{"formula": "TaNi4Cu", "sg": "F-43m", "xc": "DFT-r2SCAN", "wavelength of the reflectance dip [nm]": 480, "reflectivity at the bottom of the spectral dip [%]": 51}